Calculated properties

formula & space group & case & functional & ħω_p (Drude) [eV] \\
\hline
Rh2IrPt4Cu2 & I4/mmm & - & r2SCAN+rVV10, from the optical spectrum & 6.32 \\
Ti₂BiNCl₂ & No. 164 & - & r2SCAN, from the optical spectrum & 5.94 \\
Zr₂KTe₃ & No. 187 & - & r2SCAN+rVV10, from the optical spectrum & 2.10 \\
rock-salt YSe & No. 225 & - & r2SCAN, from the optical spectrum & 6.46 \\
Rh₄GeP & No. 123 & - & r2SCAN, from the optical spectrum & 6.87 \\
MgSn2 & I41/amd & - & r2SCAN, from the optical spectrum & 6.69 \\
Zn₂Cu₄Ca & No. 139 & - & r2SCAN, from the optical spectrum & 5.78 \\
Bi₅Ba₃Sb₄ & No. 123 & - & r2SCAN+rVV10, from the optical spectrum & 6.06 \\
Y₂Li₂S₃ & No. 166 & - & r2SCAN+rVV10, from the optical spectrum & 3.14 \\
Pb₂InTe & No. 166 & wavelength: 532, thickness: 10 & PBE, from the optical spectrum & 6.75 \\
OsTiP & No. 189 & - & r2SCAN, from the optical spectrum & 2.82 \\
Bi₅Ca₂Sb & No. 123 & - & r2SCAN, from the optical spectrum & 6.74 \\
tetragonal GeP & - & wavelength: 800, thickness: 10 & PBEsol, from the optical spectrum & 8.23 \\
Lu2InC & P63/mmc & - & r2SCAN, from the optical spectrum & 3.78 \\
Al₃MgSr₂ & No. 194 & - & r2SCAN, from the optical spectrum & 4.28 \\
RhYH₃ & No. 63 & wavelength: 633, thickness: 10 & r2SCAN, from the optical spectrum & 4.02 \\